Simulation summary

Al3 As5 Ga3 N1 in No. 6, neutral arsenic vacancy (site 4 of 5), 24-atom supercell; vdW-DF3-opt1; density of states within about 0.4 eV of the Fermi energy 0.116 states/eV per atom